r²SCAN run on Mg₂ZnN₂ (space group I4/mmm, #139), (110) slab, thickness t = 8.8 Å finished: E_surf = 0.72 J/m²
PBEsol run on KHSe3 (space group P-1), (100) surface, 18.9 Å film finished: E_surf = 0.19 J/m²
LDA run on Fe (space group Fm3̄m, #225), (111) slab, thickness t = 9.8 Å (remark: doubtful: it includes the strain energy of another functional's geometry) finished: E_surf = 3.37 J/m²; vs expt.: Fe (Im-3m): mean surface energy 1.95 J/m²
LDA run on Cu₇Al₃ (space group C2/m, #12), (110) slab, thickness t = 3.6 Å (remark: doubtful: it includes the strain energy of another functional's geometry) finished: E_surf = 1.77 J/m²